With transition-state theory on ωB97M-V//r2SCAN+rVV10, we obtain for the reaction O-H* + ZrCl4 → O-ZrCl3* + HCl at a full inhibitor layer of butanethiol (bound by BuSH + OH* → C4H9S* + H2O; 3.3 per nm²), less one molecule per cell, on a-HfO2 with a surface OH coverage of 6.7 per nm² (1.19 nm² cell, gas at 10 Pa) (remark: not checked against measurements; an unconfirmed saddle; one patch of a glass that a learned potential made; the separated products may be too high; with estimated vibrations) a log10 of the net rate per site in s⁻¹, ignoring competing reactions (150 °C) of 0.4, a log10 of the net rate per site in s⁻¹, ignoring competing reactions (250 °C) of 2.8 and a log10 of the net rate per site in s⁻¹, ignoring competing reactions (350 °C) of 3.8. With r2SCAN+rVV10, we obtain for dicobalt hexacarbonyl tert-butylacetylene adsorbed on a full inhibitor layer of aniline (bound by aniline → C6H6N* + ½ H2; 5.4 per nm²), less one molecule per cell, on bare Cu(111) slab (1.48 nm² cell) (remark: not checked against measurements) a molecular adsorption energy (negative if bound) of -0.79 eV. Calculations on the reaction [C2H5O]* + HfCl4 → Cl* + [C2H5O]HfCl3 at a full inhibitor layer of ethanol (bound by EtOH → C2H5O* + ½ H2; 7.8 per nm²), less one molecule per cell, on bare cubic-phase TaN(100) with a distortion (1.54 nm² cell) with rev-vdW-DF2//r2SCAN+rVV10 (remark: not checked against measurements; its electronic state is in doubt; the ideal slab's distortion is peculiar to this cell) yield a reaction energy (from the separated reactants to the separated products) of -0.13 eV. Calculations on the reaction O-H* + AlMe2(OiPr) → O-AlMe2* + iPrOH (AlMe2(OiPr) = isopropoxodimethylaluminium) at a full inhibitor layer of aniline (bound by aniline + OH* → C6H6N* + H2O; 4.5 per nm²), less one molecule per cell, on a-Al2O3 with a surface OH coverage of 7.2 per nm² (1.11 nm² cell) with ωB97M-V//r2SCAN+rVV10 (remark: not checked against measurements; one patch of a glass that a learned potential made; the slab has a lower form; the top may be a constrained point on the way into the layer) yield a transition-state energy (relative to the separated reactants) of -0.11 eV and a shift of the transition-state energy by the inhibitor (inhibited less uninhibited surface, each at its best site) of 2.22 eV. With optB88-vdW//r2SCAN+rVV10, we obtain for the reaction Hf(MeCp)2Me2 → Hf(MeCp)Me2* + MeCp* (Hf(MeCp)2Me2 = dimethylbis(methylcyclopentadienyl)hafnium) at a full inhibitor layer of butanethiol (bound by BuSH → C4H9S* + ½ H2; 5.7 per nm²), less one molecule per cell, on bare Ru(0001) (1.57 nm² cell) (remark: not checked against measurements; from a constrained structure, not a true saddle) a transition-state energy (relative to the separated reactants) of 5.07 eV, an activation barrier (from the adsorbed state) of 6.01 eV and a shift of the transition-state energy by the inhibitor (inhibited less uninhibited surface, each at its best site) of 7.10 eV. Calculations on the reaction [C5HF6O2]* + MoO2Cl2 → Cl* + [C5HF6O2]MoO2Cl* at a full inhibitor layer of hexafluoroacetylacetone (enol) (bound by Hhfac → C5HO2F6* + ½ H2; 2.8 per nm²), less one molecule per cell, on pristine TiN(100) (1.78 nm² cell, gas at 10 Pa) with transition-state theory on optB88-vdW//r2SCAN+rVV10 (remark: not checked against measurements; from a constrained structure, not a true saddle; in the adsorbed product the ligand only bridges to the surface; its electronic state is in doubt; no saddle was found; other bonds change too; with estimated vibrations) yield a log10 of the net rate per site in s⁻¹, ignoring competing reactions (250 °C) of 4.2, a log10 of the net rate per site in s⁻¹, ignoring competing reactions (400 °C) of 4.2 and a log10 of the net rate per site in s⁻¹, ignoring competing reactions (550 °C) of 4.1. With transition-state theory on r2SCAN+rVV10, we obtain for the reaction MoCl5 → MoCl4* + Cl* at a full inhibitor layer of butanethiol (bound by BuSH → C4H9S* + H*; 3.6 per nm²) on clean (111) face of CoSi2 exposing a Si-Co-Si triple layer (1.10 nm² cell, gas at 10 Pa) (remark: not checked against measurements; each molecule is taken to wait as the bound ion; from a constrained structure, not a true saddle; the adsorbed precursor is ionized, so this holds only at about one per cell; with estimated vibrations) a Arrhenius activation energy of the reaction from the adsorbed state (400 °C) of 0.29 eV, a log10 of the prefactor of the reaction from the adsorbed state in s⁻¹ (400 °C) of 11.2, a log10 of the rate constant of the reaction from the adsorbed state in s⁻¹ (400 °C) of 9.0 and a log10 of the forward rate per site in s⁻¹, ignoring the reverse reaction (400 °C) of 4.1. With r2SCAN+rVV10, we obtain for the reaction HfCp(NMe2)3 → C11H22HfN3* + H* (by C-H scission; HfCp(NMe2)3 = (cyclopentadienyl)tris(dimethylamido)hafnium) at a full inhibitor layer of aniline (bound by aniline → C6H6N* + ½ H2; 2.7 per nm²), less one molecule per cell, on bare W(110) (1.48 nm² cell) (remark: an unconfirmed saddle) a reacting C-H distance at the transition state of 1.51 Å, a reacting H-W distance at the transition state of 1.86 Å and a reacting C-W distance at the transition state of 2.20 Å. With transition-state theory on optB88-vdW//r2SCAN+rVV10, we obtain for H2 adsorbed on amorphous TiO2 with 4.1 OH per nm², carrying the product of O-H* + Ru(dmpd)2 → O-Ru(dmpd)* + Hdmpd (1.46 nm² cell, gas at 10 Pa) (remark: not checked against measurements; one patch of a glass that a learned potential made; the precursor's own reaction is doubtful) a log10 of the equilibrium fractional coverage by the intact molecule, ignoring reactions (250 °C) of -7.5. Calculations on the reaction Hf(NMe2)4 → Hf(NMe2)3* + NMe2* (Hf(NMe2)4 = tetrakis(dimethylamido)hafnium) at a full inhibitor layer of butylphosphonic acid (bound by BuPO3H2 → PC4H10O3* + ½ H2; 4.8 per nm²), less one molecule per cell, on bare Pt(111) slab (1.67 nm² cell, gas at 10 Pa) with transition-state theory on optB88-vdW//r2SCAN+rVV10 (remark: not checked against measurements; a surface atom is drawn up, over an unknown barrier; from a constrained structure, not a true saddle; the final products' energy is unknown; the reference layer relaxed to a lower form; with estimated vibrations) yield a log10 of the net rate per site in s⁻¹, ignoring competing reactions (150 °C) of -38.6, a log10 of the net rate per site in s⁻¹, ignoring competing reactions (250 °C) of -32.5 and a log10 of the net rate per site in s⁻¹, ignoring competing reactions (350 °C) of -28.5. Calculations on the reaction RuCp2 → Ru(C5H5)* + C5H5* (opening one of the surface's Si-O bonds; RuCp2 = bis(cyclopentadienyl)ruthenium) on (101) face of α-cristobalite (SiO2) bearing 4.9 chlorine atoms per square nanometer (1.63 nm² cell) with optB88-vdW//r2SCAN+rVV10 (remark: r2SCAN+rVV10 missed its lab check on barriers; other bonds change too) yield an activation barrier (from the adsorbed state) of 5.69 eV and a transition-state energy (relative to the separated reactants) of 5.07 eV. With transition-state theory on optB88-vdW//r2SCAN+rVV10, we obtain for the reaction [C2H5O]* + MoO2Cl2 → Cl* + [C2H5O]MoO2Cl at a full inhibitor layer of ethanol (bound by EtOH + OH* → C2H5O* + H2O; 3.4 per nm²) on amorphous MoO3 slab with a surface OH density of 4.1 per nm², modeling the native oxide on molybdenum (1.46 nm² cell, gas at 10 Pa) (remark: not checked against measurements; a structure isn't fully relaxed; from a constrained structure, not a true saddle; one patch of a glass that a learned potential made; with estimated vibrations) a Arrhenius activation energy of the reaction from the adsorbed state (400 °C) of 0.45 eV, a log10 of the rate constant of the reaction from the adsorbed state in s⁻¹ (400 °C) of 9.9, a log10 of the reverse rate constant in s⁻¹ (400 °C) of 10.4 and a log10 of the reaction probability per collision (400 °C) of -2.1. With transition-state theory on rev-vdW-DF2//r2SCAN+rVV10, we obtain for the reaction N-H* + MoO2Cl2 → N-MoO2Cl* + HCl at a full inhibitor layer of octylphosphonic acid (bound by OctPO3H2 + NH2* → PC8H18O3* + NH3; 4.3 per nm²) on amorphous Si3N4 with 4.3 NH2 and 4.3 NH per nm² (1.16 nm² cell, gas at 10 Pa) (remark: not checked against measurements; from a constrained structure, not a true saddle; its edge-sharing tetrahedra may be unusually reactive; one patch of a glass that a learned potential made; other bonds change too; the slab has a lower form; the true top may be higher; with estimated vibrations) a log10 of the net rate per site in s⁻¹, ignoring competing reactions (250 °C) of -17.0, a log10 of the net rate per site in s⁻¹, ignoring competing reactions (400 °C) of -13.3 and a log10 of the net rate per site in s⁻¹, ignoring competing reactions (550 °C) of -10.9. With ωB97M-V//r2SCAN+rVV10, we obtain for the reaction N-H* + Hf(OtBu)4 → N-Hf(OtBu)3* + tBuOH (Hf(OtBu)4 = tetrakis(tert-butoxo)hafnium) on a-Si2N2O (NH2: 1.7 nm⁻², OH: 3.4 nm⁻², NH: 3.4 nm⁻²) (1.18 nm² cell) (remark: not checked against measurements; its edge-sharing tetrahedra may be unusually reactive; one patch of a glass that a learned potential made; the slab has a lower form) a reaction energy (from the separated reactants to the adsorbed products) of -1.27 eV, a reaction energy (from the separated reactants to the separated products) of -0.19 eV, a reaction energy (from the separated reactants to the separated products, with the surface annealed) of -0.47 eV and a desorption energy of the gaseous product of 1.08 eV. Calculations on the reaction Ru(tmm)(CO)3 → Ru(tmm)(CO)2* + CO* (Ru(tmm)(CO)3 = tricarbonyl(trimethylenemethane)ruthenium) on bare W2N(001) with the tetragonal β-Mo2N structure (1.46 nm² cell) with r2SCAN+rVV10 (remark: not checked against measurements; the slab has a lower form) yield a reaction energy (from the separated reactants to the adsorbed products) of -5.57 eV. With optB88-vdW//r2SCAN+rVV10, we obtain for bis(ethylcyclopentadienyl)ruthenium adsorbed on a full inhibitor layer of (dimethylamino)trimethylsilane (bound by SiMe3(NMe2) → SiC3H9* + C2H6N*; 1.1 per nm²), less one molecule per cell, on (110)-oriented Mo with a (2×1) superstructure of O in threefold hollows (one O per two surface Mo atoms) (1.82 nm² cell) (remark: not checked against measurements) a molecular adsorption energy (negative if bound) of -1.29 eV. With r2SCAN+rVV10, we obtain for bis(ethylcyclopentadienyl)ruthenium adsorbed on a full inhibitor layer of acetylacetone (enol) (bound by Hacac + OH* → C5H7O2* + H2O; 2.5 per nm²), less one molecule per cell, on model ruthenium native oxide, disordered RuO2 on Ru(0001), OH density 3.8 per nm² (1.57 nm² cell) (remark: not checked against measurements; one patch of a glass that a learned potential made) a molecular adsorption energy (negative if bound) of -1.29 eV.